Simulation summary

With r²SCAN with HSE06 band edges, we obtain for interstitial Bi in Bi6HfO8(PO4)2 in C2 a ZPL energy for hole capture by the +2 charge state of 2.57 eV, a dFC (hole capture, initial charge state +2) of 0.74 eV, a mean energy of the phonons coupled to hole capture by a centre of charge +2 of 52 meV, a Huang–Rhys factor (lower bound) for hole capture in the +2 charge state of 14.3, a classical NMP hole-capture barrier (initial charge state +2) of 1.15 eV and a peak photon energy emitted if hole capture by the +2 charge state is radiative of 1.84 eV. Calculations on antisite aluminum on the niobium sublattice (AlNb) in Ba₂AlNbO₆ (barium aluminum niobate) in Fm3̄m, no. 225 with r²SCAN with HSE06 band edges (remark: further charges may be stable) yield a charge-state transition level (−/2−) referenced to the VBM of 1.30 eV and a charge-state transition level (−/2−) under the CBM of 3.18 eV. Calculations on the (102̄) surface plane of Na₂Si₂O₅ (sodium disilicate) in P2₁/c, no. 14 (outermost layer O, subsurface O and Si, from the bulk band edges) with r2SCAN yield a valence band maximum below the vacuum level of 7.58 eV. Calculations on stannite copper manganese tin sulfide in I4̄2m, no. 121 with r2SCAN yield a volume of 20.3 Å³/atom. Calculations on Si on Al's site in wurtzite AlAs in P63mc (in the growth that favours it most) with r²SCAN with HSE06 band edges yield a formation energy at the VBM for charge state +1 of -0.60 eV, a formation energy at the VBM for charge state 0 of 1.44 eV, a formation energy at the VBM for charge state -1 of 3.51 eV and a formation energy at the VBM for charge state -2 of 6.47 eV. With r²SCAN+rVV10 with HSE06 band edges, we obtain for Ca on Ga's site in CaGa2Se4 in I422 (in the growth that favours it most) (remark: further charges may be stable) a formation energy at the VBM for charge state +3 of 0.95 eV, a formation energy at the VBM for charge state +1 of 1.37 eV, a formation energy at the VBM for charge state 0 of 1.61 eV and a formation energy at the VBM for charge state -1 of 2.86 eV. With r2SCAN, we obtain for a random alloy of Ti0.5Zr0.5B2 in P6/mmm a volume of 9.5 Å³/atom. With r²SCAN+rVV10 with HSE06 band edges, we obtain for a magnesium vacancy (VMg) in MgZnTeSe in R3m, no. 160 (remark: further charges may be stable) a number of unpaired electrons per defect of charge -1 of 1 and a number of unpaired electrons per defect of charge -2 of 0.00. With r²SCAN with HSE06 band edges, we obtain for a lithium interstitial (Liᵢ) in Cu₂O (cuprous oxide) in Pn3̄m, no. 224 (growth conditions most conducive to defect formation) a formation energy at the VBM for charge state 0 of 2.64 eV. With HSE06, we obtain for Ag₃CuIn₄Te₈(101) surface in P4̄, no. 81 (outermost layer Te, subsurface Te, 2 In, Te, Te and 2 In, from the bulk band edges) an electron affinity (EA) of 4.42 eV. Calculations on the (110) surface plane of ZnSe₂O₅ (zinc diselenite) in Pbcn, no. 60 (outermost layer O, subsurface Zn, from the bulk band edges) with HSE06 yield a valence band maximum below the vacuum level of 7.46 eV. Calculations on MoSbOF₉(101̄) surface in P2₁/c, no. 14 (outermost layer O, subsurface F, F (out of SbF₂), Mo, 2 F, F, F, F, F, O, SbF (out of SbF₂), F, SbF₂ and Mo, from the bulk band edges) with HSE06 yield an electron affinity (EA) of 5.24 eV. Calculations on a nitrogen interstitial (Nᵢ) in 2H-molybdenum disulfide in P6₃/mmc, no. 194 with DD-RSH-CAM yield an acceptor ionization energy (0/−) of 0.75 eV and a charge-state transition level (0/−) under the CBM of 0.72 eV. Calculations on FeAlSi₂(100) surface in Cmcm, no. 63 (outermost layer FeAlSi₂, subsurface FeAlSi₂) with r2SCAN yield a surface energy of 1.96 J m-2. With r2SCAN, we obtain for the (122) surface of Na2Cu5Si4O14 in P-1 (ending in O (out of SiO) over O, Si, Si (out of SiO) and O) a calculated surface bandgap Eg of 0.64 eV. With r2SCAN, we obtain for a neutral Co vacancy in Fe3Co in P4/mmm (Co-rich) a formation enthalpy of 2.71 eV. Calculations on half-Heusler niobium iron antimonide(111) surface (outermost layer Sb, subsurface Fe, from the bulk band edges) with HSE06 yield an electron affinity (EA) of 3.92 eV. With HSE06, we obtain for the (10-11) surface of Sr3GaRhO6 in R-3c (ending in half a plane of Rh over O, from the bulk band edges) a valence band maximum below the vacuum level of 4.58 eV. With r²SCAN+rVV10, we obtain for CaPb₂P₂ in P6₃/mmc, no. 194 an energy cost of exfoliation per unit area (ΔE_exf) of 12.7 meV/Å^2, an exfoliation energy of 36 meV per atom and an E_exf (lower-energy stacking) of 23.3 meV/Å^2. With r2SCAN, we obtain for a neutral O vacancy in AgGaO2 in Pna21 (site 4a at 0.12 0.17 0.43, O-rich) a formation enthalpy of 3.05 eV. With r²SCAN with HSE06 band edges, we obtain for a lithium interstitial (Liᵢ) in orthorhombic dicalcium stannide (growth conditions most conducive to defect formation) a formation energy at the VBM for charge state +1 of 0.51 eV and a formation energy at the VBM for charge state 0 of 0.90 eV. With r²SCAN+rVV10 with HSE06 band edges, we obtain for a tin dopant on a bismuth site (SnBi) in BiO(IO₃) (bismuth oxyiodate) in Pca2₁, no. 29 (in equilibrium with the competing phases the host would decompose into) (remark: further charges may be stable) a defect formation enthalpy with the Fermi energy at midgap of 2.63 eV. Calculations on an iron dopant on an antimony site (FeSb) in Ba₂GeSb₄S₁₀ in P4₂/mbc, no. 135 (Wyck. 8h, x/a = 0.04, y/b = 0.84, z/c = 0) with HSE06 yield an acceptor ionization energy (0/−) of 0.64 eV, a charge-state transition level (0/−) under the CBM of 1.22 eV, a charge-state transition level (−/3−) referenced to the VBM of 1.56 eV and a charge-state transition level (−/3−) under the CBM of 0.30 eV. Calculations on Bi₈Se₇(0001) surface in P3̄m1, no. 164 (outermost layer Bi, subsurface Bi, Se, Bi, Se, Bi, Se, Bi, Bi, Se, Bi, Se, Bi, Se, Se, Bi, Se, Bi, Se, Bi, Bi, Se, Bi, Se, Bi, Se, Bi, Bi, Se, Bi, Se, Bi, Se and Se) with r²SCAN+rVV10 yield a work function φ of 4.33 eV. Calculations on a scandium dopant on a magnesium site (ScMg) in rock-salt magnesium sulfide with r²SCAN with HSE06 band edges (remark: further charges may be stable) yield a number of unpaired electrons per defect of charge +1 of 0.00 and a number of unpaired electrons per defect of charge 0 of 1. With r²SCAN+U, we obtain for BaMnP₂O₇(011) surface in P2₁/c, no. 14 (outermost layer Ba, subsurface O, Mn and O) an occupied surface-state energy relative to the VBM of 0.18 eV, an empty surface state depth below EC of 0.52 eV and an isotropic surface stress f (tensile positive) of 0.1 N/m. With HSE06, we obtain for migration of the calcium interstitial in zinc-blende ZnSe (+2 charge state) (remark: this method missed its lab check) a 3D migration barrier of 1.16 eV. Calculations on gamma-cobalt metavanadate(110) surface in P1̄, no. 2 (outermost layer O, subsurface a half-occupied layer of O, O, V and V₂O₂) with r²SCAN+U yield an isotropic surface stress f (tensile positive) of 1.3 N/m. With r²SCAN+rVV10, we obtain for the (116) surface of In2AlAs3 in I-4m2 (ending in In2AlAs3 over In2AlAs3) an isotropic surface stress f (tensile positive) of 0.6 N/m. Calculations on an aluminum dopant on a zinc site (AlZn) in 8H-zinc sulfide (growth environment in which the defect forms most readily, lattice site 2b (1/3, 2/3, 0.38)) with r²SCAN with HSE06 band edges yield a defect formation enthalpy with the Fermi energy at midgap of -0.32 eV. With r2SCAN, we obtain for CdZnO₂(110) surface in Pna2₁, no. 33 (outermost layer Cd, subsurface O, from the bulk band edges) an electron affinity (EA) of 5.34 eV. With DD-RSH-CAM, we obtain for a zirconium dopant on a carbon site (ZrC) in Si₂(CN₂)N₂ in Aea2, no. 41 a ZPL of the conduction-band-to-defect transition (initial charge state +1) of 4.57 eV, a Franck–Condon shift for electron capture at charge +1 of 1.28 eV, a luminescence peak if a centre of charge +1 captures an electron radiatively of 3.29 eV and a FWHM at room temperature of the luminescence from electron capture by a centre of charge +1 of 0.76 eV.